formula & space group & theory & result \\
\hline
CeCo2Ni2Si & Cmmm & DFT-r2SCAN & E_f -0.4 eV/atom \\
CaBeO2 & I-42d & DD-r2SCANH & bandgap difference (lowest direct − fundamental, DD-r2SCANH) 0.00 eV \\